DFT results

[DFT-PBEsol] YCrPd6 in #123 (remark: not the ground state): C44 = 87.03 GPa, Poisson's ratio νH in the Hill approximation = 0.329, longitudinal acoustic velocity (polycrystalline average) = 4.844 km s⁻¹, polycrystalline transverse sound velocity = 2.446 km s⁻¹, θD from the mean sound velocity = 327.8 K